DFT results

With HSE06@PBE, we obtain for an isolated sheet of Hf3Se5S (+0.8% equibiaxial in-plane strain) an electron affinity χ of 4.55 eV. With LDA, we obtain for InAlGaP3 (#8) a theoretical bandgap of 1.10 eV. Calculations on Na3As (#225) (-0.5% strain applied along the [110] axis) with optB88-vdW yield a theoretical smallest direct gap of 0.230 eV. Calculations on In3AlO6 (R3) with SevenNet-l3i5 (machine-learned potential) yield an elastic tensor component C44 of 66.67 GPa, a polycrystalline Poisson's ratio ν (Hill average) of 0.310, a longitudinal wave speed cL in a polycrystal of 6.323 km/s, a polycrystalline transverse sound velocity of 3.319 km/s and a Debye characteristic temperature from elastic data of 483.4 K. With PBEsol, we obtain for Ag2CuSn (#31) an E_form of 0.00 eV per atom. With MEAM (force field), we obtain for CsCl-type NiMn (+4.5% [001]/[110] shear strain) an E(ε) − E(0) of 6.762 meV/atom and a shear stress component of 4.120 GPa. With WC, we obtain for Pd3Co3GeSi2 (#174) a near-Fermi-level density of states (DOS, window half-width ≈ 0.2 eV) of 0.904 states/eV per atom, a spin polarization near the Fermi level of -46.77 % and a maximum spin magnetic moment on a single atom of 0.561 μB. With r2SCAN, we obtain for LiAg3 (#221) a lowest optical phonon frequency at Γ (imaginary shown as negative) of 104.5 cm-1. With PBE, we obtain for Sc3AlN4 (R-3m) (-2% uniaxial strain along [11-20]) a theoretical bandgap of 0.20 eV. Calculations on MnV (#221) with PBE yield an incompressibility of 243 GPa. Calculations on CdMnO2 (#12) with WC yield a total magnetic moment per atom of 0.00 Bohr magnetons per atom. With PBE+U, we obtain for CrFeO3 (#148) a mean atomic volume of 10.4 Å³/atom.